When orthorhombic HfPtGe (space group Pnma) is calculated with GGA-PBEsol, the V/N is 16.6 Å³ per atom.

When orthorhombic Pd<sub>4</sub>Au<sub>3</sub>Al (space group Fmmm) is calculated with PET-OMat-S (machine-learned potential), the V/N is 16.1 Å³ per atom.

When IrCoNi2Al4 (space group I4mm) is calculated with PET-OMat-S (machine-learned potential), the V/N is 12.5 Å³ per atom.

When monoclinic Hg<sub>2</sub>Ge<sub>2</sub>P<sub>3</sub>As (space group C2) is calculated with GGA-PBEsol, the V/N is 23.0 Å³ per atom.

When AgCu2Zn3 (space group P4/mmm) is calculated with r²SCAN, the V/N is 13.5 Å³ per atom.

We ran HSE on Ba3SbClBr2 (space group P4/mmm) and found that its V/N is 43.8 Å³ per atom.

We ran PET-OMat-S (machine-learned potential) on trigonal K<sub>2</sub>Hg<sub>2</sub>AsSb (space group P3m1) and found that its V/N is 34.1 Å³ per atom.

We ran EAM (force field) on orthorhombic Zr<sub>4</sub>Co (space group Ibam) and found that its V/N is 20.3 Å³ per atom.

We ran r²SCAN on rhombohedral CaCu<sub>2</sub>Al (space group R3m) and found that its V/N is 19.7 Å³ per atom.

We ran rVV10 on monoclinic In4SSeTe4 (space group Cm, No. 8) and found that its V/N is 30.2 Å³ per atom.

When monoclinic Au<sub>2</sub>Ag<sub>7</sub>Ga<sub>2</sub> (space group C2/m) is calculated with MACE-MPA-0 (machine-learned potential), the V/N is 18.1 Å³ per atom.

When LaAlOSe2 (space group C2/m) is calculated with r²SCAN, the V/N is 19.1 Å³ per atom.

When monoclinic In<sub>3</sub>Ga<sub>3</sub>AsP<sub>5</sub> (space group Pm) is calculated with MACE-MPA-0 (machine-learned potential), the V/N is 25.4 Å³ per atom.

When tetragonal Mn<sub>4</sub>FePtNi<sub>4</sub> (space group P4mm) is calculated with PET-OMat-S (machine-learned potential) (remark: doubtful: it relaxed to a cell whose proportions differ from the given one's by over 8%), the V/N is 12.7 Å³ per atom.

We ran SevenNet-l3i5 (machine-learned potential) on trigonal Sr<sub>6</sub>Sn<sub>2</sub>O (space group P-3m1) and found that its V/N is 32.2 Å³ per atom.

When monoclinic ordered InAs<sub>0.4</sub>Sb<sub>0.6</sub> (space group Cm) is calculated with SevenNet-l3i5 (machine-learned potential), the V/N is 33.7 Å³ per atom.

We ran GGA-PBEsol on Ca2Mg2Ag5Au3In4 (space group Cm) and found that its V/N is 19.6 Å³ per atom.

We ran r²SCAN on orthorhombic Cr<sub>2</sub>Fe (space group Fmmm) and found that its V/N is 11.3 Å³ per atom.

When monoclinic Pt<sub>2</sub>AuAg<sub>8</sub> (space group C2/m) is calculated with EAM (force field), the V/N is 16.3 Å³ per atom.

We ran r²SCAN on monoclinic Li<sub>2</sub>In<sub>4</sub>Bi<sub>2</sub>Se<sub>3</sub>S (space group C2) and found that its V/N is 29.4 Å³ per atom.

When Sn2Se3Te (space group Pmn21) is calculated with rVV10 (remark: doubtful: it relaxed to a cell whose proportions differ from the given one's by over 8%), the V/N is 28.3 Å³ per atom.

When orthorhombic CuPS (space group Pnma) is calculated with GGA-PBEsol, the V/N is 16.9 Å³ per atom.

When trigonal PbSnS<sub>2</sub> (space group P-3m1) is calculated with PET-OMat-S (machine-learned potential), the V/N is 26.0 Å³ per atom.

When monoclinic Cs<sub>2</sub>SrZn<sub>2</sub>S<sub>4</sub> (space group C2/m) is calculated with r2SCAN+D3(BJ)-ATM, the V/N is 27.6 Å³ per atom.